| formula | space group | system | functional | remark | surface energy [J/m²] |
|---|---|---|---|---|---|
| (110) CsCl-type OsHf surface | - | t_film = 9.1 Å | PBE | doubtful: it includes the strain energy of another functional's geometry | 2.55 |
| SnGeO4 | I-4m2 | (100) surface, 3.9 Å film | rigid-ion Morse (force field) | - | 1.67 |
| (010) marcasite-type nickel diarsenide surface | - | t_film = 5.8 Å | PBEsol | - | 1.24 |
| elemental ruthenium (Ru) | Fm-3m | (001) facet, t_film = 3.8 Å | PBE | - | 2.92 |
| (001) Fe3Mn2 surface | C2/m | t_film = 4.4 Å | PBEsol | - | 3.15 |
| Mg2SSe | R-3m | (11-20) surface, 5.6 Å film | PBEsol | - | 1.03 |
| Ni3IrGe2Si2 | I4mm | (100) surface, 4.6 Å film | PBE | - | 0.95 |
| TaSiAs | P4/nmm | (100) surface, 8.7 Å film | PBEsol | - | 2.14 |
| (110) CaF2-type platinum dialuminide surface | - | t_film = 6.3 Å | optB86b-vdW | doubtful: it includes the strain energy of another functional's geometry | 1.60 |
| (111) Ga2Au surface | Fm-3m | t_film = 7.0 Å | PBE | doubtful: it includes the strain energy of another functional's geometry | 0.68 |
| Sc4InN5 | C2/m | (100) surface, 13.8 Å film | PBEsol | - | 3.32 |
| (001) TiHfSi surface | Cmcm | t_film = 4.3 Å | PBEsol | - | 1.56 |
| Mg2CdO3 | P-3m1 | (10-10) surface, 8.1 Å film | PBEsol | doubtful: it includes the strain energy of another functional's geometry | 2.62 |
| (110) Th3B2C3 surface | P2/m | t_film = 13.0 Å | r2SCAN | doubtful: it includes the strain energy of another functional's geometry | 1.08 |
| (010) Ge5Si3C2 surface | Cm | t_film = 7.3 Å | PET-MAD-S 1.6 (machine-learned potential) | - | 1.12 |
| MoPb2 | P6422 | (0001) surface, 5.0 Å film | MACE-MPA-0 (machine-learned potential) | - | 0.10 |